DFT results

Task: estimate the transition-state theory on HSE06-D3(BJ)//r²SCAN+rVV10 result for the reaction O-H* + MoO2Cl2 → O-MoO2Cl* + HCl at a full inhibitor layer of (dimethylamino)trimethylsilane (bound by SiMe3(NMe2) + H* → SiC3H9* + C2H7N; 2.8 per nm²), less one molecule per cell, on amorphous SiO2 with 4.1 OH per nm² (1.45 nm² cell, gas at 10 Pa) (remark: not checked against measurements; one patch of a glass that a learned potential made; the slab has a lower form; with estimated vibrations).
Answer: Arrhenius activation energy at 400 °C, relative to the adsorbed state 0.81 eV, log10[k(400 °C)/s⁻¹] for the adsorbed precursor state reacting 7.1, lg(k_rev/s⁻¹), T = 400 °C 9.2, Ea,des of the gaseous product at 400 °C (Arrhenius) 0.29 eV, log10 k_des (k_des in s⁻¹) for the gaseous product at 400 °C 12.8 and decadic logarithm of the reaction probability per incident molecule at 400 °C -5.8